r²SCAN gives Sc2Nb3Si4 (P2_1/c) a V/N of 17 A^3/atom.